Calculated properties

HSE06 on r2SCAN+rVV10 geometries predicts that a substrate-free Hf₀.₅Zr₀.₅O₂ film 6 cation layers thick, cut parallel to the (100) plane of the antipolar Pbca crystal (indices on the 10.0×5.2×5.1 Å cell, Hf/Zr in alternate planes, per face and 27 Å² cell 1 × (3 O swapped for 2 N)) (remark: not checked against measurements; the k-mesh can miss a band edge) has a bulk-based electron affinity of the surface with the higher vacuum level of 2.60 eV and an EA (bulk band edge, lower-vacuum-level surface) of 1.15 eV.